Computed values

PbTiO4 (#65) ((001) biaxial strain, ε = +2.4%) was studied in GLLB-SC, where its hole mass (harmonic mean over directions) equals 1.861 m_e. Within DFT (PBEsol), Ba3O2Te (#139) is found to have a hole mass (harmonic mean over directions) of 0.300 m_e. Within DFT-LDA, ordered Mg0.5Zn0.5GeO3 (#146) (with the lattice vectors of MgZnSn2O6) (remark: doubtful) is found to have a hole mass (harmonic mean over directions) of 1.960 m_e. Within DFT (PBEsol), ordered Mg0.25Zn0.75O (#6) is found to have a hole mass (harmonic mean over directions) of 0.626 m_e. MgSiO3 (R32) was studied in DFT (PBE) (remark: doubtful), where its hole mass (harmonic mean over directions) equals 2.646 m_e. Within PBE+D3(BJ), Sb2Se3 (Pnma) (-3% uniaxial strain along [001]) is found to have a hole mass (harmonic mean over directions) of 0.350 m_e, an energy relative to the unstrained cell of 3.719 meV/atom and a uniaxial stress, positive in tension of -1.482 GPa. Within vdW-DF, AlScO3 (Pm-3m) is found to have a hole mass (harmonic mean over directions) of 0.674 m_e. CdSnO2 (#129) was studied in rev-vdW-DF2, where its hole mass (harmonic mean over directions) equals 0.784 m_e.